compound; symmetry; case; method; remark; surface energy [J/m²]
TaW₂B₄; Immm; (100) surface plane, t_film = 7.7 Å; SevenNet-l3i5 (machine-learned potential); -; 2.8
TiSiC₂; P3m1; (11-20) surface plane, t_film = 6.5 Å; MACE-MPA-0+D3(BJ) (machine-learned potential); -; 2.4
silver aluminium diselenide (AgAlSe₂); R-3m; (10-10) surface plane, t_film = 4.3 Å; DFT-LDA; doubtful: it includes the strain energy of another functional's geometry; 0.9
ordered Cd₀.₈Hg₀.₂O; I4/m; (001) surface plane, t_film = 9.4 Å; HSE06 hybrid DFT; doubtful: it includes the strain energy of another functional's geometry; 0.6
hexagonal Ti₃Sn; -; (10-11) surface plane, t_film = 10.3 Å; BLYP; doubtful: it includes the strain energy of another functional's geometry; 1.3
ScMoC₂; P6₃/mmc; (11-20) surface plane, t_film = 7.8 Å; HSE06 hybrid DFT; doubtful: it includes the strain energy of another functional's geometry; 2.7
RbZnI3; C2/m; (001) surface, 5.8 Å film; r2SCAN+D3(BJ)+SOC; doubtful: it includes the strain energy of another functional's geometry; 0.1
MgLaSn; I4/mmm; (100) surface, 6.8 Å film; SOGGA; doubtful: it includes the strain energy of another functional's geometry; 1.2
CsKPdH₄; I-4m2; (100) surface plane, t_film = 9.1 Å; DFT (PBEsol); -; 0.2
Hf₅RhSb₂; I4/mcm; (100) surface plane, t_film = 10.9 Å; r2SCAN+D3(BJ); doubtful: it includes the strain energy of another functional's geometry; 1.6
ScFe4P2; P42/mnm; (001) surface, 8.8 Å film; DFT (PBEsol); -; 2.7
Rh₂Pd; I4/mmm; (100) surface plane, t_film = 6.7 Å; SOGGA; doubtful: it includes the strain energy of another functional's geometry; 2.7